We ran DFT (r2SCAN) on C14 Laves phase YTc2 and found that its density is 8.60 g/cm³, its energy above competing phases is -134 meV/atom, its cohesive energy is 5.72 eV/atom and its states at Fermi level is 1.14 per eV per atom.
We ran DFT (r2SCAN) on GdYO2Se (space group P3m1) and found that its density is 6.71 g/cm³, its energy above competing phases is 2 meV/atom and its cohesive energy is 6.65 eV/atom.
When the scandium hafnium nitride Sc5Hf2N7 (space group C2/m) is calculated with DFT (r2SCAN), the density is 7.08 g/cm³, the energy above competing phases is -2 meV/atom, the cohesive energy is 6.92 eV/atom and the states at Fermi level is 0.16 per eV per atom.
We ran DFT (r2SCAN) on B2 ScCo and found that its density is 5.58 g/cm³, its cohesive energy is 4.67 eV/atom and its states at Fermi level is 0.285 per eV per atom.